First-principles data

[r²SCANh] Cu16B15AsSe16S16 (P1): ΔE_f = -0.31 eV/atom
[DFT (r2SCAN)] hexagonal CsScO₂ (P6₃/mmc): ΔE_f = -2.80 eV/atom